DFT results

* Sc3AuO6 (#2): DFT-r2SCAN rms displacement along one axis at 298 K (Au) 0.056 Å, rms displacement along one axis at 298 K (Sc) 0.068 Å, rms displacement along one axis at 298 K (O) 0.075 Å
* Sr3Se2S (#164): r2SCAN+rVV10 rms displacement along one axis at 298 K (Sr) 0.095 Å, rms displacement along one axis at 298 K (Se) 0.094 Å, rms displacement along one axis at 298 K (S) 0.096 Å
* Sr3CuPtO6 (C2/c), at 300 K: DFT-r2SCAN lattice thermal conductivity 5.1 W/(m K), isotopically pure lattice thermal conductivity 5.1 W/(m K), lattice thermal conductivity in 100 nm grains 3.7 W/(m K), lattice thermal diffusivity 2.1 mm²/s, isochoric heat capacity 2.47 MJ/(m³ K), heat capacity weighted anharmonic linewidth percent of frequency 1.6
* RuNiSe4 (#14): DFT-r2SCAN mean on site force constant (Ni) 94 N/m, mean on site force constant (Ru) 256 N/m, mean on site force constant (Se) 170 N/m
* cobalt phosphosulfide (#61), hole carriers: r2SCAN + spin-orbit coupling (remark: The undoped crystal's own electrons and holes change the coefficient by 10 μV/K or more up to 10¹⁸ per cm³ at 900 K, and the second set's often at heavier doping and lower temperature too. Those values hang on the gap, and on giving electrons and holes the same relaxation time. r2SCAN usually makes a gap too narrow. HSE06 gives these bands a gap of 1.88 eV) Seebeck coefficient at 900 K (doping 1e+18 per cm³) 668 μV/K, Seebeck coefficient at 900 K (doping 1e+19 per cm³) 522 μV/K, Seebeck coefficient at 900 K (doping 1e+20 per cm³) 327 μV/K, Seebeck coefficient at 900 K (doping 1e+21 per cm³) 156 μV/K
* Ru4YLaP4 (#123): DFT-r2SCAN highest phonon frequency 405 cm-1, mean phonon frequency 229 cm-1, Debye temperature of the mean phonon frequency 439 K, widest phonon gap 63 cm-1, zero point energy 42.5 meV/atom, isochoric specific heat at 298 K 0.293 J/(g K)
* Zr4RhZn (P4/mmm): DFT-r2SCAN highest phonon frequency 232 cm-1, mean phonon frequency 140 cm-1, Debye temperature of the mean phonon frequency 268 K, widest phonon gap 0 cm-1, zero point energy 26.0 meV/atom, isochoric specific heat at 298 K 0.269 J/(g K)
* wurtzite ZnO (P63mc): DFT-r2SCAN mean static permittivity 9.0, mean polar phonon 70 meV, mean phonon 40 meV; vs observed: static permittivity 8.75
* RhMnAs (#189): DFT-r2SCAN rms displacement along one axis at 298 K (Mn) 0.096 Å, rms displacement along one axis at 298 K (Rh) 0.084 Å, rms displacement along one axis at 298 K (As) 0.079 Å
* Cs2H6TeO6Cl2 (#14), conduction-band electrons: HSE06 + spin-orbit coupling highest power factor over relaxation time (300 K) 3.4 ×10¹⁰ W/(m K² s), highest power factor over relaxation time (600 K) 8.1 ×10¹⁰ W/(m K² s), highest power factor over relaxation time (900 K) 11 ×10¹⁰ W/(m K² s)
* BeZnSe2 (#115): DFT-r2SCAN volume 20 Å³ per atom
* Ca2Se3O8 (#2), at 300 K: DFT-r2SCAN cubic forces at classical thermal displacements percent of harmonic 16, four phonon percent of heat carrying phonons scattering 17, tunnelling percent of conductivity 22
* GaInMg3O6 (#160): DFT-r2SCAN static dielectric constant 8
* silicon ditelluride (#122), hole carriers: HSE06 + spin-orbit coupling highest power factor over relaxation time (300 K) 7.6 ×10¹⁰ W/(m K² s), highest power factor over relaxation time (600 K) 22 ×10¹⁰ W/(m K² s), highest power factor over relaxation time (900 K) 35 ×10¹⁰ W/(m K² s)
* Cr3Si-type AlMo3, at 600 K: DFT-r2SCAN (remark: metallic, and in good metals electrons carry most of the heat; by r2SCAN, their part is 34 W/(m K) at 300 K; the lattice part leaves out scattering by electrons, so may be too high) lattice thermal conductivity 27 W/(m K), isotopically pure lattice thermal conductivity 33 W/(m K), lattice thermal conductivity in 100 nm grains 15 W/(m K), lattice thermal diffusivity 10 mm²/s, isochoric heat capacity 2.66 MJ/(m³ K), heat capacity weighted anharmonic linewidth percent of frequency 0.78
* Ag2BeSnTe4 (I-42m): r2SCAN+rVV10 rms displacement at 298 K (Te, c) 0.119 Å, rms displacement at 298 K (Te, perpendicular to c) 0.131 Å
* ScRhTe (F-43m): HSE06 + spin-orbit coupling undoped conductivity over relaxation time (600 K) 0.00099 ×10¹⁸ per Ω m s, undoped conductivity over relaxation time (900 K) 0.038 ×10¹⁸ per Ω m s
* BiTeO4 (#9): DFT-r2SCAN elastic constant (C46) -0.4 GPa
* ZnNiP2O7 (P-1), at 300 K: r2SCAN+U cubic forces at classical thermal displacements percent of harmonic 13, four phonon percent of heat carrying phonons scattering 8, tunnelling percent of conductivity 11
* SnMnMgO4 (#74), at 300 K: r2SCAN+U lattice thermal conductivity 18 W/(m K), isotopically pure lattice thermal conductivity 18 W/(m K), lattice thermal conductivity in 100 nm grains 7.8 W/(m K), lattice thermal diffusivity 6.7 mm²/s, isochoric heat capacity 2.65 MJ/(m³ K), heat capacity weighted anharmonic linewidth percent of frequency 1.3
* WSc2Ba3O9 (#164): DFT-r2SCAN strongest Raman line 816 cm-1, strongest Raman line percent of area 42, strongest Raman line efficiency 280 ×10⁻⁹ per cm per sr, total Raman efficiency 660 ×10⁻⁹ per cm per sr, mean electronic permittivity 4.56
* cubic double perovskite strontium aluminum niobate, at 600 K: DFT-r2SCAN isochoric heat capacity 3.26 MJ/(m³ K)
* BaAg2GeSe2S2 (C2): r2SCAN+rVV10 (remark: has imaginary modes) most imaginary phonon frequency -17 cm-1, highest phonon frequency 402 cm-1, highest longitudinal phonon frequency at gamma 402 cm-1
* C4H12Cu3Mo2N2O10 (#2): DFT-HSE06 electronic permittivity 3.48, refractive index 1.87, birefringence 0.084, reflectance below the gap 0.091, electronic polarisability 31.6 Å³ per formula unit
* BaAgSeF (P4/nmm): DFT-r2SCAN highest polar longitudinal frequency 338 cm-1
* alpha-calcium pentafluoroaluminate, at 300 K: DFT-r2SCAN median free path (heat carriers) 7.0 nm, median speed (heat carriers) 3.7 km/s, median lifetime (heat carriers) 2.1 ps
* CaB2O(OH)6·2H2O (#2), conduction-band electrons: HSE06 + spin-orbit coupling Seebeck coefficient at 900 K (doping 1e+18 per cm³) -561 μV/K, Seebeck coefficient at 900 K (doping 1e+19 per cm³) -364 μV/K, Seebeck coefficient at 900 K (doping 1e+20 per cm³) -178 μV/K
* Bi2Ni2HfMg (#122), at 600 K: DFT-r2SCAN median free path (heat carriers) 32 nm, median speed (heat carriers) 2.1 km/s, median lifetime (heat carriers) 12 ps
* Ca2TiSnSi2O10 (P-1): DFT-r2SCAN formation energy -3.0 eV per atom
* Al2Cu2Te3Se (#5): r2SCAN + spin-orbit coupling undoped carriers of each sign (900 K) 7.8e+15 per cm³
* HfNa2Si2O7 (#2), at 300 K: DFT-r2SCAN lattice thermal conductivity 2.0 W/(m K), isotopically pure lattice thermal conductivity 2.1 W/(m K), lattice thermal conductivity in 100 nm grains 1.8 W/(m K), lattice thermal diffusivity 0.86 mm²/s, isochoric heat capacity 2.37 MJ/(m³ K), heat capacity weighted anharmonic linewidth percent of frequency 3.8
* strontium orthogermanate (#70): DFT-r2SCAN static dielectric constant 8